First-principles data

* hexagonal gallium mononitride, N–B defect pair (N_{i}–B_{Ga}), charge 0, spin 1/2, about Cs symmetry, nucleus: Ga with 4 N at 1.91 to 2.01 Å, 2.41 Å from the atom with the most spin, mean of 2 alike: PBEsol on HSE06 geometries ⁶⁹Ga quadrupole coupling constant 34.8 MHz, atomic spin population (Voronoi partitioning) 0.021 electrons